DFT results

C₈H₁₈N₂Te₄ in #12, pressure: 2 GPa by rev-vdW-DF2 -> hole effective mass m_h* harmonically averaged over directions 1.899 mₑ
CdLiCsSe₂ in #8 by vdW-DF3-opt2 -> hole effective mass m_h* harmonically averaged over directions 0.798 mₑ
SiNH₆F in #160 by r2SCAN+D3(BJ) (remark: doubtful) -> hole effective mass m_h* harmonically averaged over directions 2.079 mₑ
InGaMgO4 in R3m, +0.8% biaxial strain in the (0001) plane by DFT-r2SCAN (remark: doubtful) -> hole effective mass m_h* harmonically averaged over directions 2.545 mₑ
NbCu₃Se₃Te in #160 by DFT (LDA) -> hole effective mass m_h* harmonically averaged over directions 0.447 mₑ
C₆H₈O₄ in #1, (010) biaxial strain, ε = +3.6% by r2SCAN+D3(BJ) (remark: doubtful) -> hole effective mass m_h* harmonically averaged over directions 4.713 mₑ
Bi₂CdS₄ in #166 by r2SCAN+D4 -> hole effective mass m_h* harmonically averaged over directions 1.440 mₑ
Hg₃SnS₄ in #215, (001) biaxial strain, ε = -1% by DFT-PBEsol (remark: doubtful: the gap is so narrow that the bands may be inverted) -> hole effective mass m_h* harmonically averaged over directions 0.924 mₑ
Au₂KPSe₄ in #23 by DFT-PBEsol -> hole effective mass m_h* harmonically averaged over directions 0.387 mₑ
Ag2HfWO6 in Fm-3m by TASK -> hole effective mass m_h* harmonically averaged over directions 1.831 mₑ
Ga₂SeSTe in #9, shear strain of +4.5% between the [010] and [001] directions by DFT-r2SCAN -> hole effective mass m_h* harmonically averaged over directions 0.519 mₑ, median energy of optical excitations 5.374 eV, strain energy per atom 4.106 meV/atom, shear component of the stress tensor 1.043 GPa
HfSrSb₂O₈ in #164 by AM05 (remark: doubtful) -> hole effective mass m_h* harmonically averaged over directions 3.479 mₑ